Task: estimate the r²SCAN+rVV10 result for a neutral As vacancy (site 3 of 3) in Al7P3As3Sb (Imm2) (28-atom cell).
Answer: computed electronic gap between occupied and empty levels 0.000 eV

Task: estimate the rev-vdW-DF2 result for gallium replacing aluminum in tetragonal Al4Cu2Fe (No. 139) (1-in-20 replacement) (remark: doubtful: it includes the strain energy of another functional's geometry).
Answer: energy of substitution 0.32 eV